DFT results

SiO2(101) (α-cristobalite, 4.9 single silanols/nm²), reaction O-BCl2* + H2 → O-BHCl* + HCl (co-reactant's ligand exchange; following O-H* + BCl3 → O-BCl2* + HCl; the grafted B is bonded to one O of the surface), 1.63 nm² cell by r2SCAN+rVV10 => length of the new boron–hydrogen bond in the reaction product 1.19 angstrom